DFT results

* Ag2SnGeSi2P6 [P1], P1 order with 43% unlike pairs: PET-MAD-S 1.6 (machine-learned potential) relative energy vs. the P1 ordering with 71% heteroatomic pairs -2.436 meV atom⁻¹